{"compound": "Hf2ZrTiS8", "space_group": "P2/m, #10", "system": "2D sheet, 3 layers", "method": "r2SCAN+D3(BJ)", "E_vac − E_CBM [eV]": 5.6}
{"compound": "(0001)-oriented hexagonal Rb3As surface", "system": "10.9 Å film", "method": "WC", "E_vac − E_CBM [eV]": 0.7}
{"compound": "(11-20)-oriented BAlAsSb surface", "space_group": "P3m1, #156", "system": "7.5 Å film", "method": "DFT-LDA", "E_vac − E_CBM [eV]": 4.5}
{"compound": "(001)-oriented rutile-type ZrO2 surface", "system": "8.1 Å film", "method": "LAK", "E_vac − E_CBM [eV]": 1.9, "measured": "ZrO2 (phase not stated): electron affinity 2.5 eV"}